First-principles data

r2SCAN with hybrid band edges run on a-P0.9Al0.1O2.4/GaN (remark: a learned potential made the glass; this method failed a lab check: barrier for electrons) finished: conduction band offset (CBO, P0.9Al0.1O2.4 relative to GaN) = 5.166 eV